[PBEsol] BaPtP6 (space group C2/m) (remark: without LO-TO splitting): highest phonon wavenumber at q = 0 (without LO–TO splitting) = 472 1/cm
[rev-vdW-DF2] SrAl2SnO6 (space group P-3m1) (remark: without LO-TO splitting): highest phonon wavenumber at q = 0 (without LO–TO splitting) = 937 1/cm
[SevenNet-0 (machine-learned potential)] AuCu2Sn3 (space group P6_3/mmc) (remark: without LO-TO splitting): highest phonon wavenumber at q = 0 (without LO–TO splitting) = 191 1/cm
[MACE-MPA-0 (machine-learned potential)] RhPt4Ag3 (space group P3m1) (remark: without LO-TO splitting): highest phonon wavenumber at q = 0 (without LO–TO splitting) = 161 1/cm